formula & symmetry & method & states at the Fermi level per eV per atom of its element (Pr 5d) & states at the Fermi level per eV per atom of its element (Ag 4d) & states at the Fermi level per eV per atom of its element (Sn 5s) & states at the Fermi level per eV per atom of its element (Sn 5p) \\
\hline
PrAgSn & P63mc, #186 & DFT-r2SCAN & 0.27 & 0.023 & 0.002 & 0.072 \\